First-principles data

Q: What does r2SCAN+rVV10 give for Fm-3m CaO(100) on P-43m Cu3NbSe4(100)?
A: The minimum interfacial distance is 1.84 Å.

Q: What does r2SCAN+rVV10 with HSE06 band edges give for a Pm-3m MgAu (110) contact on C2/m As2Te3 (201) (remark: this method failed a lab check: a barrier's change between two metals on one substrate)?
A: The Schottky barrier to the conduction band is 0.240 eV and the Schottky barrier to the valence band is 0.425 eV.

Q: What does r2SCAN+rVV10 with HSE06 band edges give for the R3m MoS2 (0001)/Fd-3m Ge (111) heterointerface?
A: The ΔEv (MoS2 relative to Ge) is -0.442 eV and the ΔEc (MoS2 relative to Ge) is 0.298 eV.

Task: estimate the r2SCAN+rVV10 result for Pnma Zr3N4(101) on R-3m NaHF2(01-12).
Answer: ideal work of separation (W_sep) 0.836 J m⁻², minimum interfacial distance 2.27 Å and potential step due to the interface dipole 1.61 eV

Q: What does r2SCAN+rVV10 give for the P21/c Ag2SiS3 (001)/Fm-3m CdO (100) interface?
A: The ideal work of separation (W_sep) is 0.642 J m⁻², the minimum interfacial distance is 2.31 Å and the potential step due to the interface dipole is 0.310 eV.

Task: estimate the r2SCAN+rVV10 result for the I4/mmm ZrH2 (101)/Im-3m W (110) interface.
Answer: ideal work of separation (W_sep) 3.66 J m⁻², minimum interfacial distance 1.90 Å and Φ(ZrH2) − Φ(W) -1.20 eV

Task: estimate the r2SCAN result for a HfGe2/Ga2AsSb (001) Schottky contact.
Answer: areal energy density of the interface -0.0175 J m⁻²

Q: What does r2SCAN+rVV10 give for the Pm-3m TmIn3 (110)/F-43m GaAs (110) interface?
A: The minimum interfacial distance is 2.69 Å and the potential step due to the interface dipole is -0.996 eV.

Q: What does r2SCAN+rVV10 give for AlOCl on GeI2?
A: The interlayer binding energy per unit area is 9.65 meV Å⁻², the interlayer distance is 3.60 Å and the interface dipole barrier is -0.0505 eV.

Q: What does r2SCAN+rVV10 give for the Fddd TiGe2 (001)/C2/c Nb2O5 (100) interface?
A: The minimum interfacial distance is 1.91 Å and the potential step due to the interface dipole is -1.30 eV.

Task: estimate the r2SCAN+rVV10 result for the Cmcm Nb2B3 (010)/C2/m In2Si2O7 (010) interface.
Answer: minimum interfacial distance 2.06 Å and potential step due to the interface dipole 0.623 eV

Task: estimate the r2SCAN+rVV10 result for Im-3m Li(110) on P63/mmc Ta2AlC(0001).
Answer: ideal work of separation (W_sep) 2.30 J m⁻², minimum interfacial distance 2.82 Å and Φ(Li) − Φ(Ta2AlC) -1.92 eV

Q: What does r2SCAN+rVV10 give for P213 CoSi(100) on Fm-3m TiN(100)?
A: The ideal work of separation (W_sep) is 2.64 J m⁻², the minimum interfacial distance is 1.98 Å and the Φ(CoSi) − Φ(TiN) is 1.81 eV.

Q: What does HSE06 + spin-orbit coupling give for the InAs0.5P0.5/InAs interface grown on InAs0.75P0.25(001)?
A: The ΔEc (InAs relative to InAs0.5P0.5) is -0.235 eV, the ΔEv (InAs0.5P0.5 relative to InAs) is -0.197 eV, the theoretical Eg(InAs0.5P0.5) is 0.740 eV and the theoretical Eg(InAs) is 0.308 eV.

Task: estimate the r2SCAN+rVV10 result for the Co (0001)–ML BiOBr interface.
Answer: unrelaxed W_sep 0.461 J m⁻², interlayer distance 2.71 Å, work function Φ of the contact 5.19 eV and vacuum level shift on adding the 2D layer -0.808 eV

Task: estimate the r2SCAN+rVV10 result for the Sn (101)–ML phosphorene interface.
Answer: unrelaxed W_sep 0.444 J m⁻², interlayer distance 3.10 Å, work function Φ of the contact 4.18 eV and vacuum level shift on adding the 2D layer 0.281 eV

Task: estimate the r2SCAN+rVV10 with HSE06 band edges result for the P-4m2 InGaP2 (100) [zincblende (110)]/P4/nmm Bi2OS2 (001) heterointerface, coincidence cell 2.
Answer: ΔEv (InGaP2 relative to Bi2OS2) 0.405 eV and ΔEc (InGaP2 relative to Bi2OS2) 1.25 eV

Q: What does r2SCAN give for Zr2Se [P63/mmc, No. 194]?
A: The G is 56 GPa and the Young's modulus is 144 GPa.

Q: What does r2SCAN+rVV10 with HSE06 band edges give for a P42/mnm RuO2 (110) contact on Pmn21 Ag3AsS4 (010) (remark: this method failed a lab check: a barrier's change between two metals on one substrate)?
A: The Schottky barrier to the conduction band is 0.564 eV and the Schottky barrier to the valence band is 1.02 eV.

Q: What does r2SCAN+rVV10 give for the Pnma Ru2Si (010)/Fm-3m Au (111) interface?
A: The ideal work of separation (W_sep) is 2.82 J m⁻², the minimum interfacial distance is 2.52 Å and the Φ(Ru2Si) − Φ(Au) is -0.355 eV.

Task: estimate the r2SCAN+rVV10 with HSE06 band edges result for the P4/nmm BaZrN2 (001)/I-42m Cu2CdGeSe4 (001) heterointerface.
Answer: ΔEv (BaZrN2 relative to Cu2CdGeSe4) 0.657 eV and ΔEc (BaZrN2 relative to Cu2CdGeSe4) 1.81 eV

Task: estimate the r2SCAN+rVV10 result for the F-43m ZnS (110)/Fd-3m Bi2Sn2O7 (110) interface.
Answer: ideal work of separation (W_sep) 0.686 J m⁻², minimum interfacial distance 1.97 Å and potential step due to the interface dipole 0.605 eV

Q: What does r2SCAN+rVV10 give for the Fm-3m SrF2 (110)/R-3m NaYS2 (10-14) interface, coincidence cell 2?
A: The ideal work of separation (W_sep) is 0.824 J m⁻², the minimum interfacial distance is 2.37 Å and the potential step due to the interface dipole is -2.02 eV.

Q: What does r2SCAN+rVV10 give for Fm-3m ScN(100) on P63/mmc WSe2(0001)?
A: The ideal work of separation (W_sep) is 0.467 J m⁻², the minimum interfacial distance is 3.13 Å and the potential step due to the interface dipole is -0.169 eV.

Task: estimate the HSE06 + spin-orbit coupling result for the Si0.0625Ge0.9375/Si0.875Sn0.125 interface grown on Si(001).
Answer: ΔEc (Si0.875Sn0.125 relative to Si0.0625Ge0.9375) -0.390 eV, ΔEv (Si0.0625Ge0.9375 relative to Si0.875Sn0.125) 0.491 eV, theoretical Eg(Si0.0625Ge0.9375) 0.498 eV and theoretical Eg(Si0.875Sn0.125) 0.600 eV

Q: What does r2SCAN+rVV10 give for Pbcn MgTe2O5(110) on P63mc InN(11-20), fit 2?
A: The ideal work of separation (W_sep) is 1.27 J m⁻², the minimum interfacial distance is 2.08 Å and the potential step due to the interface dipole is 1.03 eV.

Q: What does r2SCAN+rVV10 give for Pm-3m K3OI(110) on Pnma Ca3AsN(100)?
A: The ideal work of separation (W_sep) is 0.819 J m⁻², the minimum interfacial distance is 2.12 Å and the potential step due to the interface dipole is -1.55 eV.

Q: What does r2SCAN+rVV10 give for R-3m Bi(01-12) on Fm-3m ScSb(100)?
A: The ideal work of separation (W_sep) is 0.627 J m⁻², the minimum interfacial distance is 3.25 Å and the Φ(Bi) − Φ(ScSb) is -0.191 eV.

Q: What does r2SCAN+rVV10 give for the Cmc21 Al4CO4 (110)/P63mc AlN (10-10) interface?
A: The ideal work of separation (W_sep) is 1.64 J m⁻², the minimum interfacial distance is 1.83 Å and the potential step due to the interface dipole is 0.691 eV.

Q: What does r2SCAN with hybrid band edges give for amorphous SiO2 on GaN (remark: a learned potential made the glass; this method failed a lab check: barrier for electrons)?
A: The electron tunneling barrier is 3.74 eV.
Measurements on the interface of GaN with SiO2 find a conduction band offset of 3.6 eV (SiO2's edge is the higher, MBE film, in situ XPS/UPS).

Q: What does r2SCAN+rVV10 give for Pmc21 ScAlN2(010) [wurtzite (10-10)] on Pnma Na2S5(110)?
A: The ideal work of separation (W_sep) is 1.30 J m⁻², the minimum interfacial distance is 1.67 Å and the potential step due to the interface dipole is -0.177 eV.

Q: What does r2SCAN+rVV10 give for I4/mmm CaO2(001) on Fm-3m CaSe(100)?
A: The ideal work of separation (W_sep) is 0.486 J m⁻², the minimum interfacial distance is 2.39 Å and the potential step due to the interface dipole is -0.640 eV.